Calculated properties

Crystal; Space group; Case; Method; Remark; Result
Y4Rh3Pt; P4/mmm; neutral Rh vacancy (site 3 of 3), periodic cell with 32 atoms; DFT (r2SCAN); -; "mean outward shift of the defect site's first shell of neighbours -0.001 Å; largest shift of a host atom 0.007 Å"
Ba2RuInO6; Fm-3m; In-site Sn, site fraction 1/4; DFT (r2SCAN); not the ground state; "net spin moment of the cell 11.07 μB; largest spin moment on one atom 1.722 μB"
L12 Ni3Ge; -; Ni-site Nb, site fraction 1/24; r2SCAN+rVV10; -; substitution energy 0.88 eV
LaRuSbO6; P312; Ru-site Fe, site fraction 1/6; DFT (r2SCAN); -; "lattice constant a 5.264 Å; lattice constant c 5.188 Å; mean distance from the doped site to its 6 nearest neighbours 2.034 Å; change in volume per atom -0.223 %"